DFT results

Calculations on LiCuTa2O6 (R-3) (2 + 2 superlattice) with SevenNet-0+D3(BJ) (machine-learned potential) yield a bulk modulus of 181 GPa.

With PET-OMat-S (machine-learned potential), we obtain for AsIn4P2Sb (P-4m2, no. 115) (1:1 superlattice) a bulk modulus of 48 GPa.

Calculations on AsGa2In2Sb3 (Cm, no. 8) (1:1 superlattice) with MACE-MPA-0+D3(BJ) (machine-learned potential) yield a bulk modulus of 50 GPa.

Calculations on ZrTaCP (P4/mmm) with MACE-MPA-0 (machine-learned potential) yield a bulk modulus of 177 GPa.

Calculations on Mg3SSe2 (I-4m2, no. 119) with PET-OMat-S (machine-learned potential) yield a bulk modulus of 48 GPa.

Calculations on Co4Fe2MnNi (P4/mmm, no. 123) (1:1 superlattice) with MACE-MPA-0 (machine-learned potential) yield a bulk modulus of 143 GPa.

Calculations on BaHfO6SnSr (P4mm, no. 99) (1:1 superlattice) with MACE-MPA-0 (machine-learned potential) yield a bulk modulus of 146 GPa.

Calculations on PdPtSi2 (Pmn21, no. 31) (2:2 superlattice) with PET-MAD-S 1.6 (machine-learned potential) yield a bulk modulus of 156 GPa.

Calculations on Ba3BiSbSr (Pmmm, no. 47) (2:2 superlattice) with MACE-MPA-0 (machine-learned potential) yield a bulk modulus of 22 GPa.

With PET-OMat-S (machine-learned potential), we obtain for AlCaIn (P-4m2, no. 115) (2:2 superlattice) a bulk modulus of 41 GPa.

With PET-OMat-S (machine-learned potential), we obtain for Mn6InGaC2 (Fm-3m) (1 + 1 superlattice) a bulk modulus of 129 GPa.

With MACE-MPA-0 (machine-learned potential), we obtain for Ca2CsRbTe6Y2 (Amm2, no. 38) (1:1 superlattice) a bulk modulus of 16 GPa.